First-principles data

Calculations on ordered ZnS0.5Te0.5 [R3m, #160] with DFT-PBEsol yield a volume of 23.4 Å³ per atom.

With DFT-PBEsol, we obtain for ordered Ba0.5Sr0.5CuSF [P4mm, #99] ([110], [001] shear strain component = +3.6%) a lowest optical phonon at the zone centre (negative if imaginary) of 65.38 cm⁻¹, a mean electronic relative permittivity of 5.706 and a long-wavelength refractive index (mean over directions) of 2.389.